Computed values

With ωB97X-D3(BJ), we obtain for the vapor-phase conversion of Co(CH₂CHCH₂)(CO)₃ to Co((CH₃)₃CNH)(CO)₃ by protonolysis with (CH₃)₃CNH₂ (byproduct CH₃CHCH₂) a length of the newly formed H–C bond in the second product of 1.10 Å and a second-product Mayer bond order for the newly created H–C bond of 0.96.
Calculations on the reactant complex of the gas-phase protolysis MoH2(EtCp)2 + HCl → MoH2(EtCp)Cl + EtCpH (singlet; EtCpH: 1-ethylcyclopentadiene) with ωB97X-D3(BJ) yield a separation of the hydrogen and carbon atoms between which the reaction forms a bond of 2.76 Å and a H-C MBO (bond formed on reaction) of 0.00.